First-principles data

CNNb₂ in Pmmn by DFT-PBEsol -> near-Fermi-level density of states (DOS, window half-width ≈ 0.4 eV) 0.409 states/eV per atom
HfSeTe, sheet by WC -> near-Fermi-level density of states (DOS, window half-width ≈ 0.4 eV) 0.218 states/eV per atom
ordered W₀.₅Mo₀.₅Al₅ in P312, point defect V_Al⁰ (site 5 of 5), 36-atom supercell by rSCAN (remark: doubtful: the average over energy may be far from the value at the Fermi level itself, and can even change the other way) -> near-Fermi-level density of states (DOS, window half-width ≈ 0.4 eV) 0.250 states/eV per atom
rocksalt NZr by PW91 -> near-Fermi-level density of states (DOS, window half-width ≈ 0.4 eV) 0.324 states/eV per atom